{"compound": "clean C54-TiSi2(001) slab", "system": "surface Ti atom (bonded to 8 Si, and to Cl of the adsorbate; level with the adsorbate-free surface's top heavy atom; one of 3 alike) beside reacted SiCl4 (split into Cl3Si (on Si and Ti) and Cl (on Ti)), surface concentration Γ = 0.64 nm⁻²", "method": "r2SCAN on r2SCAN+rVV10 geometries", "remark": "the thin slab distorts; the surface is metastable, as it has a lower form; other products may be lower", "Bader effective charge of titanium in the ground state [e]": 1.27, "Bader charge of Ti with the core hole (hole charge included) [e]": 0.86, "range (max − min) of Ti 2p3/2 shifts over like atoms in the initial-state approximation [eV]": 0.33}
{"compound": "TiO2(110) (rutile, clean surface)", "system": "surface Ti atom (bonded to 5 O, and to N of the adsorbate; 0.9 Å below the adsorbate-free surface's top heavy atom) beside the adsorbed product of the step SiMe3(NMe2) → SiMe3* + NMe2*, surface concentration Γ = 0.87 nm⁻²", "method": "r2SCAN on r2SCAN+rVV10 geometries", "remark": "the product may have lower forms", "Bader effective charge of titanium in the ground state [e]": 2.23, "Bader charge of Ti with the core hole (hole charge included) [e]": 2.02}
{"compound": "bare TiN(100) surface", "system": "surface Ti atom (bonded to 5 N, and to 2 C of the adsorbate; 0.1 Å below the adsorbate-free surface's top heavy atom) beside intact adsorbed benzaldehyde, surface concentration Γ = 0.86 nm⁻²", "method": "r2SCAN on r2SCAN+rVV10 geometries", "Bader effective charge of titanium in the ground state [e]": 1.84, "Bader charge of Ti with the core hole (hole charge included) [e]": 1.47}
{"compound": "GaN", "space_group": "P63mc, no. 186", "system": "Ti_Ga at the (11-20) prismatic stacking fault, fault vector 1/2[1-101], defect charge q = +1", "method": "DFT-r2SCAN", "net atomic charge of Ti from Bader analysis, site nearest the fault plane [e]": 2.04, "nearest-neighbour distance of Ti at the site closest to the fault plane [Å]": 1.91, "Bader charge of Ti far from the fault [e]": 2.05, "nearest-neighbor distance of Ti far from the fault [Å]": 1.927}